Computed values

We ran DFT-PBE on the neutral point defect V_Al (site 2 of 3) in Al₃Ga₃As₅Sb (#156) (36-atom cell) and found that its average outward displacement of the defect's nearest neighbors is -0.204 Å and its largest atomic shift in the host crystal is 0.340 Å. When the point defect Sb_Sn (site 2 of 2) in Sn₃GeO₈ (#71) (1 in 6) is calculated with revPBE (remark: doubtful: it includes the strain energy of another functional's geometry), the substitution energy E_sub is 1.3 eV. When the (11-20) surface of Sr₂N (#166) (3.8 Å film) is calculated with PET-OMAD-S (machine-learned potential), the surface energy per unit area is 0.3 J m-2. We ran PBE+D3(BJ) on GaIn₃Se₃S (#156) and found that its a is 3.933 Å and its c-axis length is 16.28 Å. We ran DFT-r2SCAN on vanadium incorporated on the Ti sublattice in AlB2-type TiB₂ (1 in 8) and found that its substitution energy E_sub is 1.1 eV. When the neutral point defect Fᵢ in Li₃Cl₂Br (#156) (36-atom cell) is calculated with DFT-HSE06, the calculated max. energy gap near EF is 5.564 eV and the calculated highest occupied to lowest unoccupied eigenvalue gap is 0.000 eV. We ran DFT-PBE on SrCdSi3 (I4mm) and found that its enthalpy of formation is -0.1 eV atom⁻¹. When the (1 0 0) surface of RuWN (#129) (4.2 Å film) is calculated with PBE+rVV10L, the N(E) within ~0.2 eV of EF is 0.708 states/eV per atom. We ran DFT-r2SCAN on the point defect Cd_Pb in PbZnPd₆ (#123) (1 in 4) and found that its a is 5.674 Å, its c-axis length is 3.896 Å, its average of the 12 shortest interatomic distances from the doping site is 2.829 Å and its lattice volume change on a per-atom basis is -0.836 %. When the (11-20) surface of CdS (P63/mmc) (11.5 Å film) is calculated with r²SCAN+D3(BJ) (remark: doubtful: it includes the strain energy of another functional's geometry), the surface energy per unit area is 0.8 J m-2. When ZnCd₄S₃Se₂ (#160) is calculated with DFT-PBEsol, the enthalpy of formation is -0.6 eV atom⁻¹. We ran rev-vdW-DF2 on W₂NbS₅Se (#8) (remark: doubtful: it includes the strain energy of another functional's geometry) and found that its enthalpy of formation is -1.0 eV atom⁻¹. We ran RPBE on the (1 1 0) surface of AlInSc₃N₅ (#107) (8.8 Å film) and found that its calculated energy gap is 1.0 eV. In experiments on InP (F-43m), the static permittivity is 12.5 (cubic, 298 K). When zinc-blende InP (#216) is calculated with DFT-PBEsol (remark: doubtful), the εs is 16. We ran rev-vdW-DF2 on an atomically thin sheet of BiSb₅Te₉ (#8) (1 layer) and found that its IP is 5.2 eV. We ran DFT-PBEsol on the (0 1 0) surface of AuBiO₃ (#40) (19.8 Å film) and found that its calculated lowest direct bandgap is 0.864 eV.